First-principles data

The (1 1 0) facet of ordered Hf₀.₅Zr₀.₅C (No. 123) was studied in r2SCAN, where its surface energy per unit area equals 1.78 J m⁻².
Within r2SCAN, the (011̄2) facet of AlVO₃ (No. 148) is found to have a surface energy per unit area of 1.50 J m⁻².
The (1 0 2) facet of La₆Pt₂N (No. 14) was studied in r2SCAN (remark: perhaps lowered by a distortion), where its surface energy per unit area equals 0.79 J m⁻².
The (31-1) surface of Ti4N (C2/m) was studied in r2SCAN, where its surface energy per unit area equals 2.15 J m⁻².
Within r2SCAN, the (001) surface of ScPt5Ge (P4/mmm) is found to have a surface energy per unit area of 1.61 J m⁻².
The (105) surface of BaPd2Sb2 (I4/mmm) was studied in r2SCAN, where its surface energy per unit area equals 0.59 J m⁻².
The (213̄0) facet of lithium monoboride (No. 194) was studied in r2SCAN, where its surface energy per unit area equals 0.84 J m⁻².
Within r2SCAN+rVV10, the (0 0 1) facet of Tl₂Hg₃Te₄ (No. 15) is found to have a surface energy per unit area of 0.27 J m⁻².
Within r2SCAN, the (1 1 1) facet of Fe₁₃Ni₃ (No. 38) is found to have a surface energy per unit area of 2.43 J m⁻².
Within r2SCAN, the (1 1 1̄) facet of PbMg₇Zn₁₆S₂₄ (No. 6) is found to have a surface energy per unit area of 0.45 J m⁻².
The (02-21) surface of Hf6In2N (P-3m1) was studied in r2SCAN, where its surface energy per unit area equals 1.72 J m⁻².
The (0 1 0) facet of Mg₈Hg₃MoS₁₂ (No. 1) (alt. termination) was studied in r2SCAN (remark: may be polar), where its surface energy per unit area equals 0.53 J m⁻².